Formula; Symmetry; System; Theory; Calculated band gap [eV]
trigonal Ag6TeSe5; P3m1, #156; -1.5% uniaxial strain along [0001]; LDA; 0.00
trigonal BeZnSeTe; P3m1, #156; -; PBE0@PBE; 2.78
rhombohedral PtNi3Ga4 intermetallic; R3, #146; +0.5% biaxial strain in the (0001) plane; PBE; 0.00
monoclinic KLiTa2O6 (potassium lithium tantalum oxide); C2, #5; +2% biaxial strain in the (010) plane, other dimensions held; PBE0@PBE; 6.78